First-principles data

hafnium substituted for indium near the interface of amorphous Al2O3 with the (001) face of bixbyite In2O3, in bixbyite In2O3, 3.7 Å from interface 1
functional: HISS
remark: one site in one model; shallow levels aren't counted
q (stable for all EF in the bixbyite In2O3 gap): 1 e